{"compound": "tetragonal In2TeS4", "space_group": "I4/m, No. 87", "method": "DD-r2SCANH with spin-orbit coupling", "calculated E_gap [eV]": 2.67}
{"compound": "TiTe3", "space_group": "P21/m", "method": "r2SCAN+D4", "magnetization M [Bohr magnetons per atom]": 0.00}
{"compound": "PbNiO3", "space_group": "R-3", "method": "HSE06 hybrid DFT", "remark": "the magnetic order is undecided", "magnetization M [Bohr magnetons per atom]": 0.00}
{"compound": "triclinic Pb2MgZn7Sn2O8(001) surface", "space_group": "P1, No. 1", "method": "r2SCAN meta-GGA", "remark": "on the ZnO side of (001), O next to Zn, H to O", "final-state energy for H2O dissociation onto adjacent sites (r2SCAN) [eV]": -0.55}
{"compound": "monoclinic NaMg2Al2SbTe4", "space_group": "C2, No. 5", "method": "r2SCAN+rVV10", "formation energy from the elements [eV/atom]": -0.72}
{"compound": "hexagonal ScBC(10-12) surface", "space_group": "P6_3/mmc, No. 194", "method": "r2SCAN meta-GGA", "γ_surf [J/m²]": 1.94}
{"compound": "rhombohedral Ge2TeI2", "space_group": "R-3m, No. 166", "method": "HSE06 hybrid DFT", "calculated direct band gap [eV]": 1.65}
{"compound": "monoclinic NaGdI4", "space_group": "P2/m, No. 10", "method": "HSE06 hybrid DFT", "calculated E_gap [eV]": 3.42}
{"compound": "tetragonal Rb3W2Si2N8", "space_group": "P-4m2, No. 115", "method": "r2SCAN meta-GGA", "formation energy from the elements [eV/atom]": -0.79}
{"compound": "rhombohedral Y5Cu2O4(OH)2Se2S2(0001) surface", "space_group": "R-3m, No. 166", "method": "r2SCAN+D4", "γ_surf [J/m²]": 0.23}
{"compound": "tetragonal Ni(BF4)F(130) surface", "space_group": "P4/n, No. 85", "method": "r2SCAN+U+rVV10", "γ_surf [J/m²]": 0.66}
{"compound": "rhombohedral NiGeO3(0001) surface", "space_group": "R-3, No. 148", "method": "r2SCAN meta-GGA", "γ_surf [J/m²]": 1.01}
{"compound": "tetragonal ZnF2(110) surface", "method": "band alignment in G0W0 (on r2SCAN's bands)", "G0W0 ionization potential [eV]": 11.61, "G0W0 electron affinity of the most stable surface [eV]": 3.59}
{"compound": "tetragonal Mg3Co4GaSnGe3", "space_group": "P4/nmm, No. 129", "method": "r2SCAN meta-GGA", "modulus of rigidity (G) [GPa]": 53, "E-modulus [GPa]": 133}
{"compound": "Cr3Nb9S16", "space_group": "P-6", "method": "r2SCAN meta-GGA", "magnetization M [Bohr magnetons per atom]": 0.00}
{"compound": "Fe7Pt", "space_group": "Im-3m", "method": "r2SCAN meta-GGA", "largest site-resolved magnetic moment [μB]": 2.95, "saturation magnetisation μ_0M_s [T]": 2.34, "abs(P(E_F)) [%]": 23, "energy change from FM to the most stable non-FM ordering [meV per magnetic atom]": 187}